{"compound": "free-standing ZrO2 slab (parent phase: tetragonal P42/nmc, orientation: (101), cation layers: 8)", "system": "indexed on a 3.6 × 3.6 × 5.2 Å cell, with 4 H2O taken up on each face per 45 Å² cell", "method": "r²SCAN+rVV10", "remark": "not checked against measurements", "Δd_1,2/d_bulk (cation layers counted from the surface, average of both surfaces) [%]": 1.1, "Δd_2,3/d_bulk (cation layers counted from the surface, average of both surfaces) [%]": 0.5, "Δd_3,4/d_bulk (cation layers counted from the surface, average of both surfaces) [%]": 0.2, "Δd_4,5/d_bulk (cation layers counted from the surface, average of both surfaces) [%]": 0.3}
{"compound": "clean Si(001)-(2×1)", "system": "reaction Si2H6(g) → Si2H5* + H* (dissociative adsorption) at the two atoms of one dimer (bare Si and bare Si), 2.36 nm² cell", "method": "rev-vdW-DF2//r²SCAN+rVV10", "remark": "r2SCAN+rVV10 missed its lab check on barriers", "E_a from the adsorbed state [eV]": 0.26, "energy of the transition state above the separated reactants [eV]": -0.35, "reverse barrier [eV]": 1.96, "maximum uphill energy along the reaction pathway, from any state to any later one [eV]": 0.26}
{"compound": "Co(CH3C(O)CHC(CH2)O)* → Co* + CH3C(O)CHC(CH2)O* on the Si-terminated CoSi2(111) surface", "method": "harmonic transition-state theory on optB88-vdW//rev-vdW-DF2", "remark": "the same calculation in rev-vdW-DF2 missed its lab check on barriers; the saddle has no imaginary mode on a rigid slab; the surface itself rearranges; the barrier may be too low, as DFT didn't follow the whole path", "log10 k_fwd (s⁻¹) at 200 °C": 6.6, "log10 k_fwd (s⁻¹) at 300 °C": 7.4, "log10 k_fwd (s⁻¹) at 400 °C": 8.1, "common logarithm of the rate constant of the back reaction in s⁻¹ per site, at 300 °C and unit coverages": 5.4}
{"compound": "gas-phase fragmentation of precursor ion [Fe(C2H4)(CO)4]⁻ (a loose complex) to product ion [Fe(CO)4]⁻ by neutral loss of C2H4", "method": "ωB97M-V//ωB97X-D3(BJ)", "remark": "not checked against measurements; the double hybrid and the other functionals disagree", "dissociation energy at 0 K [eV]": 0.11}
{"compound": "rutile TiO2 codoped with 1 Al_Ti and 1 F_O per 8 f.u.", "system": "lowest arrangement found, (001) film at -2% biaxial strain, space group Cm, the ideal rutile cell's axes a ≤ b", "method": "r²SCAN+rVV10", "remark": "this method missed its lab check; r2SCAN+rVV10 missed a lab check of how strain shifts anatase's soft mode; undoped rutile TiO2 comes out much too soft", "soft phonon frequency for polarization along a [1/cm]": 67, "soft-mode frequency (E ∥ b) [1/cm]": 67, "soft-mode wavenumber along c [1/cm]": 125, "relative contribution of the soft mode to the lattice dielectric constant along a": 0.17, "b-axis soft-mode contribution normalized to the b-axis ionic dielectric constant": 0.17, "soft-mode dielectric strength normalised to the sum over all polar phonons (E ∥ c)": 0.54}
{"compound": "organosilicate glass (SiCOH) with one methyl group to each Si (modelled as Si22C22O33H66)", "system": "reaction Si-O + HF → Si-F + H-O of one molecule with one Si-O bond, at one 1.62 Å bond picked as typical, with the attacked Si bonded to 3 O and 1 C, and the leaving O to 2 Si at an angle of 150° to the bond", "method": "PBE0-D3(BJ) on r²SCAN+rVV10 geometries", "remark": "the glass is a bond-switching model", "calculated E_g (Γ point, unreacted cell without the molecule) [eV]": 7.60, "calculated zone-centre energy gap of the cell before the neighbouring molecule reacts [eV]": 7.67, "calculated electronic gap of the cell at k = 0 in the transition state (TS) [eV]": 7.66, "calculated Γ-point electronic gap of the cell in the reaction's final state [eV]": 7.55}
{"compound": "gaseous Co(SiH3)(CO)2", "system": "name: dicarbonyl(silyl)cobalt", "method": "binary-encounter-Bethe (BEB) theory on Hartree-Fock orbitals with an ωB97M-V threshold", "remark": "not checked against measurements; its ionization threshold is unsure; Hartree-Fock's electronic state may differ from DFT's; a ground state's spin is unsure", "electron-impact TICS at 70 eV [Å²]": 12.1, "electron-impact TICS at 100 eV [Å²]": 12.0, "electron-impact TICS at 200 eV [Å²]": 10.1, "electron-impact TICS at 500 eV [Å²]": 6.31, "electron-impact TICS at 1000 eV [Å²]": 3.95}
{"compound": "zinc-blende AlP", "space_group": "#216", "system": "Sn_P", "method": "r²SCAN with HSE06 band edges", "remark": "this method missed its lab check on levels", "zero-phonon line energy E_ZPL for capture of a hole by the defect with charge -1 [eV]": 1.33, "E_rel (h⁺ capture at q = -1) [eV]": 0.27, "mean phonon energy ħω for hole capture at q = -1 [meV]": 42, "Huang–Rhys factor S (lower bound, hole capture, q = -1)": 6.3, "classical activation energy for non-radiative capture of a hole by the defect with charge -1 [eV]": 1.07, "photoluminescence linewidth at 300 K for recombination of a valence-band hole with the defect in charge state -1 [eV]": 0.30}
{"compound": "amorphous SiO2 with a surface OH density of 4.1 nm⁻²", "system": "band of the Si-O stretch of O bonded to Hf and Si (mixed with the antisymmetric Hf-O stretch of O bonded to Hf and Si; the 2nd highest in wavenumber of 3 such; one mode per cell) at the reacting site after the step O-H* + (O)2HfCl2* → (O)3HfCl* + HCl (earlier: HfCl4 binds at O-H and loses Cl as HCl, then the grafted group loses Cl as HCl to another O-H), 1.5 nm² cell", "method": "DFT (PBEsol)", "remark": "not checked against measurements; one small patch, and a learned potential made the glass; the product may have lower forms; rough, from few k-points", "IR intensity per cell summed over both in-plane directions [km/mol]": 1700}
{"compound": "Al2O3 in the amorphous state", "system": "reaction Al-O + H2O → Al-OH + H-O of one molecule with one Al-O bond, at one 1.83 Å bond picked for a low transition state and for a low product, with the attacked Al bonded to 5 O, and the leaving O to 3 Al at angles of 118° and 148° to the bond, with the molecule beside it, before it reacts", "method": "r²SCAN+rVV10", "remark": "a learned potential made the glass; other bonds change too", "atoms-in-molecules (AIM) charge on the Al undergoing attack [e]": 2.53, "Bader charge of the leaving oxygen [e]": -1.65, "Bader charge on the O atom of the molecule [e]": -1.42, "Bader effective charge of the H atom that undergoes transfer [e]": 0.69}
{"compound": "NH3-induced Si–H bond breaking in the silicon model cluster SiH(SiH3)2–H in water", "system": "3 further explicit waters, etchant at 1 mol/L, an alternative to the lowest path found, direct path with no adduct", "method": "ωB97M-V/SMD//B3LYP-D4", "remark": "this method missed its lab check", "Gibbs energy of activation at 25 °C taken as the largest increase from the reactants or any preceding minimum [kJ mol⁻¹]": 165.9}
{"compound": "Si0.5Ge0.5(100) 2×1 with a single F bonded to each dimer atom", "system": "etch step (*Ge)2GeF2 → the surface without it + GeF2(g) (GeF2 leaving; once the site has reacted with 1 F2), 1.22 nm² cell", "method": "RPBE//r²SCAN+rVV10", "remark": "r2SCAN+rVV10 missed its lab check on barriers; one random arrangement of the alloy", "reaction barrier [eV]": 0.84, "E_a,rev (from an intermediate) [eV]": 0.46, "largest cumulative energy rise from any state to a later one on the reaction and desorption pathway [eV]": 1.19}